First-principles data

At the r2SCAN level, AgPt₁₅B₁₆ (Cm, #8) shows a calculated density of 14.27 g/cc, an energy above the lowest-energy combination of other phases of 53 meV/atom, a cohesive energy (E_coh) of 6.00 eV atom⁻¹ and a total density of states (TDOS) at EF of 0.14 per eV per atom.

According to r2SCAN, gallium arsenate (Cmmm, #65) has a calculated density of 6.06 g/cc and a cohesive energy (E_coh) of 4.46 eV atom⁻¹. Experimentally, GaAsO4 (hexagonal, P3121) has a density of 4.2 g/cm³ (calculated from X-ray cell).

At the r2SCAN level, Cd₃Dy (Cmcm, #63) shows a calculated density of 8.97 g/cc, an energy above the lowest-energy combination of other phases of -22 meV/atom and a total density of states (TDOS) at EF of 0.44 per eV per atom.

According to r2SCAN, AgCu₄Zr (F-43m, #216) has a calculated density of 9.03 g/cc, an energy above the lowest-energy combination of other phases of -23 meV/atom, a cohesive energy (E_coh) of 4.18 eV atom⁻¹ and a total density of states (TDOS) at EF of 0.61 per eV per atom.

At the r2SCAN+rVV10 level, VPa₂S₆ (C2/m, #12) shows a calculated density of 6.44 g/cc, an energy above the lowest-energy combination of other phases of 27 meV/atom and a cohesive energy (E_coh) of 5.82 eV atom⁻¹.

At the r2SCAN+rVV10 level, AuAgI₄ (C2/c, #15) shows a calculated density of 6.69 g/cc, an energy above the lowest-energy combination of other phases of -15 meV/atom and a cohesive energy (E_coh) of 2.27 eV atom⁻¹.

According to r2SCAN+rVV10, Sr₄SeS₃ (C2/m, #12) has a calculated density of 3.90 g/cc, an energy above the lowest-energy combination of other phases of 5 meV/atom and a cohesive energy (E_coh) of 4.92 eV atom⁻¹.

According to r2SCAN+rVV10, AlTl₇Sb₈ (F-43m, #216) has a calculated density of 7.07 g/cc, an energy above the lowest-energy combination of other phases of 145 meV/atom, a cohesive energy (E_coh) of 2.57 eV atom⁻¹ and a total density of states (TDOS) at EF of 0.04 per eV per atom.

According to HSEsol, PtZn₄Cd₁₁Te₁₆ (I-42m, #121) has a calculated density of 6.12 g/cc and an energy above the lowest-energy combination of other phases of 62 meV/atom.

According to r2SCAN, RbC4N5 (P21/c) has a calculated density of 1.96 g/cc, an energy above the lowest-energy combination of other phases of 294 meV/atom and a cohesive energy (E_coh) of 5.37 eV atom⁻¹.

According to r2SCAN+rVV10, Sn₄Au₃ (R-3m, #166) has a calculated density of 10.72 g/cc, an energy above the lowest-energy combination of other phases of 23 meV/atom, a cohesive energy (E_coh) of 3.72 eV atom⁻¹ and a total density of states (TDOS) at EF of 0.34 per eV per atom.

At the r2SCAN level, Li2Ni3Sb2 (R3m) shows a calculated density of 7.06 g/cc, an energy above the lowest-energy combination of other phases of 22 meV/atom, a cohesive energy (E_coh) of 3.51 eV atom⁻¹ and a total density of states (TDOS) at EF of 0.53 per eV per atom.

According to r2SCAN, CoFeTiGe (F-43m, #216) has a calculated density of 7.98 g/cc, an energy above the lowest-energy combination of other phases of 82 meV/atom, a cohesive energy (E_coh) of 4.87 eV atom⁻¹ and a total density of states (TDOS) at EF of 0.27 per eV per atom.

At the LDA level, Al₅Sc₃O₁₂ (Ia-3d, #230) shows a calculated density of 3.99 g/cc and an energy above the lowest-energy combination of other phases of 45 meV/atom.

According to r2SCANh, Ag₃La₁₂KGe₄S₂₈ (P3, #143) has a calculated density of 4.76 g/cc and an energy above the lowest-energy combination of other phases of 43 meV/atom.

According to r2SCAN+D4, SbTe (P-3m1, #164) has a calculated density of 6.34 g/cc, an energy above the lowest-energy combination of other phases of 6 meV/atom and a total density of states (TDOS) at EF of 0.02 per eV per atom.